Simulation summary

AuGaSeTe [R3m], -0.5% biaxial strain in the (0001) plane by PBEsol => cell volume per atom 27.0 Å3/atom
K2PdC2 [P-3m1], -1.2% uniaxial strain along [0001] by PBE => mean lateral strain ε_lat 0.241 %
Sb₂Sr₂MgFe₂O₈ [I4/mmm, #139] by optB88-vdW => maximum local spin moment 2.398 μ_B
InGaSe₂ [P4/ncc, #130] by LDA (remark: doubtful) => cell volume per atom 24.3 Å3/atom
In₂GaAlO₆ [R3, #146] by HSE06@PBE => computed minimum direct band gap 3.841 eV
NbWSSe₃ [P3m1, #156], (0001) in-plane biaxial strain of +1% by GFN1-xTB (tight binding) => cell volume per atom 18.1 Å3/atom
anatase TiO2 [I41/amd] by HSEsol => computed Eg 3.59 eV; vs measured: band gap = 3.25 eV (anatase)
WTiS₂Se₂ [P6̄m2, #187] by GFN1-xTB (tight binding) => cell volume per atom 17.6 Å3/atom
TiTaNbN3 [C2] by PBEsol => density of electronic states g(E) within roughly 0.4 eV on either side of the Fermi level 0.414 states/eV per atom
Y2Sc3Ga2N7 [Imm2], on the lattice of Y2Sc3In2N7 by PBE => mh* (harmonic average over directions) 0.813 mₑ
W₃MoTe₈ [Pm, #6], [100] axis strained by -3%, remaining dimensions unchanged by PBE+D3(BJ) => mean distance to the closest neighbouring atom 2.732 Å, shortest Te–X distance (X in the first shell) 2.710 Å, maximum first-shell bond length around tellurium 2.790 Å
FeTi2S3Se [Cm] by PET-OMat-S (machine-learned potential) (remark: without LO-TO splitting) => ω_max(Γ) 362 cm^-1